First-principles data

According to ωB97X-D3(BJ), the entrance complex for the Si(OCH2)(OCH3)3 + OH abstraction channel of the gas-phase O + Si(OCH3)4 reaction (spin multiplicity 3) has a r_C–H (bond cleaved in the reaction) of 1.10 angstrom, a C-H MBO (bond broken on reaction) of 0.96, an O-H bond distance (bond that forms during the reaction) of 2.86 angstrom and an O-H Mayer bond order (bond formed by the reaction) of 0.00. According to ωB97X-D3(BJ), the gas-phase abstraction Ru(CH2CHCH2)2(cod) + H → Ru(cyclo[CH2CH2CHCHCH2CHCHCH])(CH2CHCH2)2 + H2 (cod: 1,5-cyclooctadiene) has a bond length r(C–H) (reactant 1, reacting bond) of 1.11 angstrom, a C–H Mayer bond order in the first reactant (reacting bond) of 0.94, a Hirshfeld atomic charge on ruthenium in reactant 1 of 0.40 e and a q_Hirshfeld(C) at the reaction site in the first reactant of -0.08 e.